Calculated properties

rearranged, initially bare β-Si₃N₄(0001) with 2.7 N/nm² each replaced by 3 Cl, 1.50 nm² surface cell | HSE06//r2SCAN+rVV10 (remark: a rebuilt layer, which a real surface needn't reach) | change in the vacuum level from the unmodified surface, with potentials aligned deep in the slab: 0.15 eV
CH₃C(C)CH₃(ads) → CH₃C(C)CH₂(ads) + H(ads) on the Ru(101̄5) surface | RPBE//rev-vdW-DF2 (remark: not checked against measurements) | ΔrE for separately adsorbed species: -0.64 eV
(111)A-oriented GaAs with a clean 2×2 surface, reaction In(CH3)3(g) → In(CH3)2* + CH3* (dissociative adsorption; In(CH3)2 goes to the As atom and CH3 to the Ga atom) at two bonded surface atoms (bare Ga and bare As), 1.66 nm² surface cell | r2SCAN+rVV10 (remark: this method missed its lab check on barriers; no saddle was found; the barrier from the intact adsorbed state is unknown) | activation barrier relative to the start of the reaction pathway: 0.00 eV
ZnEt2 adsorbed on amorphous SiO2 with 2.1 OSiMe3 and 2.1 OH per nm², coverage 0.69 per nm², intact | r2SCAN+rVV10 (remark: not checked against measurements; one small patch, and a learned potential made the glass; the surface is metastable, as it has a lower form) | E_ads (negative for stable adsorption): -0.84 eV
gas-phase reaction [LiBr]2 → 2 LiBr | a collision-limit estimate on r2SCAN-D4//PBE0-D3(BJ) (remark: not checked against measurements) | upper-bound log10 k(p→∞) at 200 °C, with k in s⁻¹: -5.4 | upper-bound log10 k(p→∞) at 300 °C, with k in s⁻¹: -1.6 | upper-bound log10 k(p→∞) at 400 °C, with k in s⁻¹: 1.0
paratellurite (TeO₂), point defect Mg_{Te} | r²SCAN | Bader charge of the Mg atom in charge state 0: 1.78 e | Bader charge of the Mg atom in charge state -2: 1.77 e
Y,Nb-codoped polar orthorhombic ZrO₂ (Pca2₁) with 3.12% Y and 3.12% Nb on the cation sites, relaxed lattice parameters and positions (zero stress), one Zr₃₀YNbO₆₄ SQS, no configurational averaging | DFT-LDA (remark: not checked against measurements) | Hill-averaged bulk modulus: 221 GPa | VRH shear modulus: 108 GPa
atomic H on the Nb(110) surface, 1.6 H atoms/nm², most stable site | rev-vdW-DF2 | vertical position of H above the clean surface's outermost atoms: 1.08 Å | r(H–nearest Nb): 2.03 Å | q_Bader(H): -0.57 e
P21/c ZrO₂ with 3.12% of the cations replaced by Ge, relaxed lattice parameters and positions (zero stress), one Zr₃₁GeO₆₄ SQS, no configurational averaging | r2SCAN+rVV10 | effective coordination of Ge atoms: 5.6 | average first-shell bond length of Ge: 1.931 Å | effective coordination of Zr atoms: 6.6 | average first-shell bond length of Zr: 2.138 Å | effective coordination of O atoms: 3.4 | average first-shell bond length of O: 2.131 Å
P21/c monoclinic phase of Hf₀.₅Zr₀.₅O₂ with Cd dopants at 9.38% of cation sites and charge-neutralizing O vacancies at 4.69% of sites, relaxed lattice parameters and positions (zero stress), one Zr₁₅Hf₁₄Cd₃O₆₁ SQS, no configurational averaging | r2SCAN+rVV10 (remark: not checked against measurements; the polar phase is strongly distorted; a more distorted form of the stress-free polar phase is lower) | energy relative to the polar o-phase (Pca2_1): -26.1 meV per formula unit
Ni(111) with adsorbed H₂O and no other surface species or termination layer, non-dissociative adsorption, θ = 1.20 nm⁻² | rev-vdW-DF2 (remark: the same calculation in r2SCAN+rVV10 missed its lab check) | E_ads (negative for stable adsorption): -0.44 eV
aqueous-phase Si–Si bond scission in the SiH(SiH₃)(OH)-SiH₃ cluster model of Si through acid hydrolysis by H₃O⁺, 1 M etchant, 3 more waters treated explicitly, associative channel | r2SCAN-D4/SMD//B3LYP-D4 (remark: this method missed its lab check; probably too high, as the hydronium must stay beside the bond) | relative Gibbs energy of the pre-reactive complex (25 °C, separated reactants as zero): 25.1 kJ/mol | relative Gibbs energy of TS1 (Si-O bond forming and H transfer, 25 °C, separated reactants taken as zero): 59.6 kJ/mol | second transition-state free energy at 25 °C for silicon–silicon bond cleavage with 2 hydrogen transfers, referenced to infinitely separated reactants: 149.3 kJ/mol | ΔG of the product complex vs. separated reactants (25 °C): -53.0 kJ/mol
isolated neutral S–Cd diatomic system, zero of energy at infinitely separated atoms, lowest electronic state obtained | scalar-relativistic MP2 (remark: not checked against measurements) | potential energy of interaction with the atoms 0.25 Å apart: 8198.8 eV | potential energy of interaction with the atoms 0.3 Å apart: 5464.7 eV | potential energy of interaction with the atoms 0.35 Å apart: 3781.9 eV | potential energy of interaction with the atoms 0.4 Å apart: 2646.1 eV | potential energy of interaction with the atoms 0.45 Å apart: 1902.0 eV | potential energy of interaction with the atoms 0.5 Å apart: 1405.2 eV
C (Fd-3m), Cl on C's site, charge +2, spin 1/2, about C3v symmetry, nucleus: C with 4 C at 1.52 to 1.55 Å, 2.28 Å from the atom with the most spin, mean of 3 alike | DD-PBE0 on HSE06 geometries | A_iso(¹³C): 28.4 MHz | dipolar part of the ¹³C hyperfine interaction, (A∥ − A_iso)/2: 3.13 MHz | Voronoi spin population of the atom: 0.027 electrons
diamond cubic Si, Au_{Si}-B_{Si} pair, charge +1, spin 1/2, about C3v symmetry, nucleus: Si with 4 Si at 2.35 to 2.36 Å, 5.74 Å from the atom with the most spin, mean of 3 alike | HSE (remark: sensitive to the k-mesh; the isotropic part lacks core polarization) | smallest-magnitude principal value of the ²⁹Si hyperfine tensor: -3.75 MHz | ²⁹Si principal hyperfine coupling constant (intermediate in magnitude): -3.97 MHz | largest-magnitude principal value of the ²⁹Si hyperfine tensor: -8.75 MHz
In(CH₃)₃ + Si₂H₆ → InH(CH₃)₂ + CH₃SiH₂SiH₃ (gas-phase ligand exchange) | ωB97X-D3(BJ) | d(In-C) for the reacting bond of reactant 1: 2.15 Å | BO_Mayer(In–C) of the reacting bond in reactant 1: 1.03 | Hirshfeld partial charge on the In atom of the first reactant: 0.60 e | length of the reacting Si–H bond in the second reactant: 1.49 Å | Mayer bond order in reactant 2 of the Si–H bond involved in the reaction: 0.95 | Hirshfeld stockholder charge on the Si atom where the second reactant reacts: 0.2 e
wurtzite ZnO (P6₃mc, #186), N_{O}-V_{O} pair, global-minimum configuration found for each charge state | HSE (remark: not checked against measurements) | Ω_rel for q = +2 with EF at the valence-band maximum: 15.3 Å^3 | relaxation volume at charge +2, Fermi level at the bottom of the conduction band: 20.4 Å^3 | dE_f/dε_∥ ((001) biaxial strain, tension positive, charge state +2, EF = E_VBM): -169 meV/% | strain derivative of the defect formation energy for uniaxial stress along [100] (tensile strain positive), charge state +2, EF at the VBM, minimum over defect orientations: -63 meV/% | formation energy change per unit tensile strain under [100] uniaxial stress, highest value over orientations, q = +2, EF at the valence band maximum: -17 meV/%
solid Co(acac)(tfac)2, molecular crystal structure, sp. gr. P212121, primitive cell containing 4 f.u. | rev-vdW-DF2 | average Co-O bond distance: 1.889 Å | closest intermolecular O···H contact: 2.28 Å | closest intermolecular F···H contact: 2.48 Å | closest intermolecular C···H contact: 2.84 Å
the gas-phase dissociation SiCl2(SH) → SiCl2 + SH | PBE0-D3(BJ)//ωB97X-D3(BJ) (remark: not checked against measurements) | bond dissociation energy at 0 K: 2.19 eV
C on S's site in free-standing monolayer 1T-HfS2 | HSE (remark: the same atoms are lower as another defect; such sites, shapes and spins missed their lab check) | M_tot (spin only, q = -2): 0.0 μB | C–Hf bond length to the nearest neighbor (q = -2): 2.06 Å | Bader (QTAIM) charge of the C atom, q = -2: -1.74 e
MgRh6As4 (P-6m2), r2SCAN structure | PBEsol + Boltzmann transport with a constant relaxation time (remark: the same calculation in r2SCAN missed its lab check on Hall coefficients for a constant mean free path) | ordinary RH (B ∥ a, B → 0, 295 K): 0.746 ×10⁻¹⁰ m³/C | ordinary Hall coefficient R0 in the low-field limit (T = 295 K, H ∥ c, negative for electrons): 4.92 ×10⁻¹⁰ m³/C | ordinary Hall coefficient R0 in the weak-field limit at 295 K, averaged over directions (negative for electron-like carriers): 2.14 ×10⁻¹⁰ m³/C
F_O in amorphous In-Zn oxide (In:Zn = 5:1), mean for 3 sites with 2 indium and 1 zinc next to the defect anion, Fermi level at the bottom of the conduction band, ½F₂ and ½O₂ as references | HSE (remark: a learned potential made the glass; not checked against measurements; some sites trap no further electrons) | formation energy of the defect in the +1 charge state: -1.86 eV
hydroxylated α-Al2O3(0001), with 15.3 bridging OH per nm², after replacing 5.1 OH per nm² by Cl, 1.37 nm² cell | r2SCAN+rVV10 (remark: a rebuilt layer, which a real surface needn't reach) | mean Bader charge of lifted surface Al bonded to 2 Cl from the added atoms, before modification: 2.60 e | final mean Bader charge on lifted surface Al with 2 bonds to added Cl: 2.53 e
an O vacancy in amorphous In-Ga-Zn oxide (In:Ga:Zn = 1:2:1), 171-atom sample no. 4, Fermi level at the conduction band minimum, against ½O2 | r²SCAN (remark: a learned potential made the glass; not checked against measurements) | lowest defect formation energy over all sites, charge state +2: 1.82 eV | lowest defect formation energy over all sites, charge state 0: 2.74 eV
zircon-type HfSiO₄, interstitial As diffusion, path: the lowest for long-range travel along one line, charge -1 | r²SCAN (remark: a rival form or path lies close; not checked against measurements) | Em(ΔV/V0 = -1.5%, hydrostatic strain): 0.741 eV | Em(ΔV/V0 = +1.5%, hydrostatic strain): 0.745 eV | diffusion barrier at +2% equibiaxial strain in the (001) plane: 0.515 eV | Em under [100] uniaxial stress at -1% strain (most favourable orientation): 0.865 eV | Em under [100] uniaxial stress at +1% strain (most favourable orientation): 0.750 eV
NiSi2 (Fm-3m), interstitial Ge | GGA-PBEsol (remark: not checked against measurements; the real crystal may never be dilute in its defects) | relative formation energy of Ge (most stable site = 0) under extreme Ni-rich conditions, at which a native defect forms at no energy cost: 4.42 eV | relative formation energy of Ge (most stable site = 0) under extreme Si-rich conditions, at which a native defect forms at no energy cost: 3.71 eV | ΔEf relative to the most stable Ge site (midpoint chemical potentials): 4.06 eV
baddeleyite-type HfO₂, interstitial P diffusion, path: the lowest for long-range travel within one plane, charge -1 | HSE (remark: not checked against measurements) | lowest eigenvalue of the saddle-point elastic dipole tensor relative to the orientation-averaged ground state (positive for lattice expansion): 3.4 eV | intermediate principal value of the saddle-point elastic dipole tensor relative to the orientation-averaged ground state (positive = expansive): 18.9 eV | largest principal value of the saddle-point elastic dipole tensor relative to the orientationally averaged ground-state dipole tensor (positive for lattice expansion): 23.3 eV
gas-phase reaction Nb(NtBu)I3 → Nb(NtBu)I2 + I | a collision-limit estimate on PBE0-D3(BJ) (remark: not checked against measurements) | upper-bound log10 k(p→∞) at 200 °C, with k in s⁻¹: -15.4 | upper-bound log10 k(p→∞) at 300 °C, with k in s⁻¹: -9.5 | upper-bound log10 k(p→∞) at 400 °C, with k in s⁻¹: -5.3
bare Mo(110), reaction [C4H9S]* + Mo(PhEt)2 → [C4H9S]Mo(PhEt)* + PhEt (Mo(PhEt)2 = bis(ethylbenzene)molybdenum) at a full inhibitor layer of butanethiol (bound by BuSH → C4H9S* + ½ H2; 5.9 per nm²), 1.54 nm² cell | r2SCAN+rVV10 (remark: not checked against measurements; a structure isn't fully relaxed; from a constrained structure, not a true saddle; its electronic state is in doubt) | ETS relative to the separated reactants: 7.73 eV
BaMgSi (P4/nmm), r2SCAN structure | r²SCAN (remark: its Fermi surface is small, so slight doping could change this greatly) | ρ₀λ product along a (constant mean free path approximation): 125 ×10⁻¹⁶ Ω m² | ρ₀λ product along c (constant mean free path approximation): 276 ×10⁻¹⁶ Ω m² | product of bulk resistivity and electron mean free path ρ0λ (constant λ, conductivity averaged over directions): 153 ×10⁻¹⁶ Ω m²
complex between the products Si(CH₂)(CH₃)₂(OCH₃) and Si(OH)(OSiH₃)₃ of the gas-phase reaction of Si(CH₃)₃(OCH₃) with Si(O)(OSiH₃)₃, doublet; second reactant: a molecular model of a non-bridging oxygen, which is an Si-O radical; surface modeled: silica | ωB97M-V//ωB97X-D3(BJ) (remark: not checked against measurements) | 298 K enthalpy referenced to the isolated reactants: -126.3 kJ/mol
gas-phase reaction Hf(OMe)4 + H2S → Hf(OMe)3(SH) + MeOH | ωB97M(2)//PBE0-D3(BJ) (remark: not checked against measurements; the saddle lies below the separated products; the barrier from the reactants' complex may be much higher) | Δ‡H (one step, 298 K, from separated reactants): 12.8 kJ/mol